With r2SCAN+U, we obtain for trigonal La$_3$NiAl$_2$O$_9$ in P$\bar{3}$m1 a nearest neighbours (Al–O) of 1.87 Å, a nearest neighbours (Ni–O) of 1.94 Å and a nearest neighbours (La–O) of 2.65 Å. Calculations on Zr3NiGe3 in C2/m with r²SCAN yield a nearest neighbours (Ni–Ge) of 2.31 Å, a nearest neighbours (Ge–Ge) of 2.59 Å and a nearest neighbours (Zr–Ge) of 2.72 Å. Calculations on Hg(CF3SO3)2·2H2O in P-1 with r2SCAN+rVV10 yield a nearest neighbours (H–O) of 0.98 Å, a nearest neighbours (C–F) of 1.33 Å, a nearest neighbours (S–O) of 1.44 Å and a nearest neighbours (Hg–O) of 2.13 Å. With r2SCAN+U, we obtain for lukechangite Na$_3$Ce$_2$(CO$_3$)$_4$F a nearest neighbours (C–O) of 1.28 Å, a nearest neighbours (Na–O) of 2.36 Å and a nearest neighbours (Ce–F) of 2.38 Å.